## α-cristobalite SiO2(101) with 4.9 single silanols per nm², band of the Si-O stretch of O bonded to Hf and Si (one mode per cell) at the reacting site after the step O-H* + Hf(MeCp)2Me(OMe) → O-Hf(MeCp)2Me* + MeOH, 1.6 nm² cell
DFT (PBEsol) results
remark: such values missed their lab check in r2SCAN+rVV10; the product may have lower forms
harmonic vibrational wavenumber ν̃: 1008 1/cm

## (-111) face of monoclinic-phase HfO2 hydroxylated to 2.3 terminal and 2.3 bridging OH nm⁻² with 2.3 coadsorbed H2O nm⁻², surface Hf atom (bonded to 6 O, and to N of the adsorbate; 1.9 Å below the adsorbate-free surface's top heavy atom) beside the adsorbed product of the step O-H* + Sn(NMe2)4 → O-Sn(NMe2)3* + HNMe2, coverage 0.76 × 10¹⁴ cm⁻²
PBEsol ΔSCF on r2SCAN+rVV10 geometries results
remark: its lab check passed, but had no case like this; the product may have lower forms; less sure for a transition metal in a compound
E_B(Hf 4f7/2) − E_B(substrate Hf 4f7/2): 0.09 eV